Task: estimate the HSE06 hybrid DFT result for O at an interstitial site near the interface between (0001)-oriented 4H-SiC and its Al₂O₃ overlayer (0.4 Å into the amorphous Al2O3 from interface 2, the C face, (000-1), of 4H-SiC against Al2O3, bonded to 1 Al + 1 C at charge +1, bonded to 1 Al + 1 C at charge 0) (remark: one site in one model; this method missed its lab check).
Answer: isotropic C1̄3 hyperfine coupling of the atom with the most spin at charge state +1 10.9 MHz

Task: estimate the HSE06 hybrid DFT result for a Si vacancy near the interface of SiO2 on the polar faces of 4H-SiC (model 3) (0.6 Å into the 4H-SiC from interface 1, the Si face, (0001), of 4H-SiC against SiO2, at a site bonded to 3 C + 1 O) (remark: one site in one model; the defect moves or rebonds away from this site; its rebonding leaves an atom further out short of a bond; a broken-symmetry spin state; this method missed its lab check).
Answer: isotropic C1̄3 hyperfine coupling of the atom with the most spin at charge state +1 401.1 MHz